DFT results

* theta-aluminum oxide, substitutional nitrogen impurity at the oxygen site complexed with an oxygen vacancy (N_O–V_O), in the most stable geometry along its diffusion pathway: r²SCAN (remark: a rival form or path lies close; not checked against measurements) lowest of the three principal elastic dipole components, charge +1, Fermi level pinned to the VBM (positive = lattice dilation) 1.2 eV, intermediate principal double-force moment of the defect (elastic dipole, positive = expansive), charge +1, Fermi level at the top of the valence band 3.5 eV, highest elastic dipole principal value for the defect with charge +1, Fermi level at the top of the valence band (expansion positive) 9.1 eV
* wurtzite AlN [P63mc], Hg on Al's site, in its lowest form at each charge: DD-r2SCAN (remark: not checked against measurements) algebraically smallest eigenvalue of Pij, the elastic dipole tensor, in the 0 charge state (positive if the crystal expands) 12.8 eV, intermediate principal elastic dipole component, charge 0 (sign convention: positive = expansive) 16.8 eV, largest principal value of the elastic dipole tensor in charge state 0 (positive for lattice expansion) 16.8 eV
* α-germanium, tantalum on a lattice site (Ta_Ge), minimum-energy configuration at every charge state: r²SCAN algebraically smallest eigenvalue of Pij, the elastic dipole tensor, in the 0 charge state (positive if the crystal expands) 2.6 eV, intermediate principal elastic dipole component, charge 0 (sign convention: positive = expansive) 4.4 eV, largest principal value of the elastic dipole tensor in charge state 0 (positive for lattice expansion) 5.6 eV
* hexagonal close-packed ruthenium metal, aluminum on a lattice site (Al_Ru): r²SCAN (remark: the same calculation in PBEsol missed its lab check) algebraically smallest eigenvalue of Pij, the elastic dipole tensor (positive if the crystal expands) 0.2 eV, P2, elastic dipole tensor eigenvalue with P1 ≤ P2 ≤ P3 (positive for expansion) 0.2 eV, P1 (elastic dipole principal values ordered P1 ≥ P2 ≥ P3, positive for dilatation of the crystal) 3.9 eV
* beta-gallium(III) oxide [#12], substitutional manganese impurity at the gallium site (Mn_Ga), minimum-energy configuration at every charge state: r²SCAN (remark: the supercell may bias an open shell's anisotropy; not checked against measurements) lowest of the three principal elastic dipole components, charge +1, Fermi level pinned to the VBM (positive = lattice dilation) -3.8 eV, intermediate principal double-force moment of the defect (elastic dipole, positive = expansive), charge +1, Fermi level at the top of the valence band -3.3 eV, highest elastic dipole principal value for the defect with charge +1, Fermi level at the top of the valence band (expansion positive) -2.3 eV
* molybdenum [#229], platinum on a lattice site complexed with a single vacancy (Pt_Mo–V_Mo), in the most stable geometry along its diffusion pathway: r²SCAN (remark: a rival form or path lies close; the same calculation in PBEsol missed its lab check) algebraically smallest eigenvalue of Pij, the elastic dipole tensor (positive if the crystal expands) -13.2 eV, P2, elastic dipole tensor eigenvalue with P1 ≤ P2 ≤ P3 (positive for expansion) -10.5 eV, P1 (elastic dipole principal values ordered P1 ≥ P2 ≥ P3, positive for dilatation of the crystal) -10.5 eV
* β-silicon nitride, substitutional antimony impurity at the nitrogen site (Sb_N), minimum-energy configuration at every charge state: r²SCAN (remark: not checked against measurements) lowest of the three principal elastic dipole components, charge +2, Fermi level pinned to the VBM (positive = lattice dilation) 7.1 eV, intermediate principal double-force moment of the defect (elastic dipole, positive = expansive), charge +2, Fermi level at the top of the valence band 44.0 eV, highest elastic dipole principal value for the defect with charge +2, Fermi level at the top of the valence band (expansion positive) 44.0 eV
* α-titanium [#194], palladium on a lattice site (Pd_Ti): r²SCAN (remark: the same calculation in PBEsol missed its lab check) algebraically smallest eigenvalue of Pij, the elastic dipole tensor (positive if the crystal expands) -3.1 eV, P2, elastic dipole tensor eigenvalue with P1 ≤ P2 ≤ P3 (positive for expansion) -3.1 eV, P1 (elastic dipole principal values ordered P1 ≥ P2 ≥ P3, positive for dilatation of the crystal) -3.0 eV
* monoclinic HfO2 [P21/c], N on O's site next to interstitial Cu, in its lowest form at each charge: HSE06 (remark: not checked against measurements) algebraically smallest eigenvalue of Pij, the elastic dipole tensor, in the 0 charge state (positive if the crystal expands) 6.3 eV, intermediate principal elastic dipole component, charge 0 (sign convention: positive = expansive) 8.7 eV, largest principal value of the elastic dipole tensor in charge state 0 (positive for lattice expansion) 14.3 eV
* c-silicon, interstitial germanium atom (Ge_i), in the most stable geometry along its diffusion pathway: GGA-PBEsol (remark: a rival form or path lies close; the same calculation in r2SCAN missed its lab check) algebraically smallest eigenvalue of Pij, the elastic dipole tensor, in the 0 charge state (positive if the crystal expands) 4.2 eV, intermediate principal elastic dipole component, charge 0 (sign convention: positive = expansive) 5.7 eV, largest principal value of the elastic dipole tensor in charge state 0 (positive for lattice expansion) 13.4 eV
* zinc blende Si0.5Ge0.5, substitutional palladium impurity at the silicon site (Pd_Si), ordered alloy, ground-state structure in each charge state: HSE06 (remark: the same atoms are lower as another defect; the spin is unsure; not checked against measurements) algebraically smallest eigenvalue of Pij, the elastic dipole tensor, in the 0 charge state (positive if the crystal expands) -4.4 eV, intermediate principal elastic dipole component, charge 0 (sign convention: positive = expansive) -4.4 eV, largest principal value of the elastic dipole tensor in charge state 0 (positive for lattice expansion) 9.4 eV
* magnesia [#225], substitutional boron impurity at the magnesium site complexed with a substitutional fluorine impurity at the oxygen site (B_Mg–F_O), minimum-energy configuration at every charge state: DD-r2SCAN (remark: the supercell may bias an open shell's anisotropy; not checked against measurements) lowest of the three principal elastic dipole components, charge +1, Fermi level pinned to the VBM (positive = lattice dilation) -1.1 eV, intermediate principal double-force moment of the defect (elastic dipole, positive = expansive), charge +1, Fermi level at the top of the valence band 0.5 eV, highest elastic dipole principal value for the defect with charge +1, Fermi level at the top of the valence band (expansion positive) 8.8 eV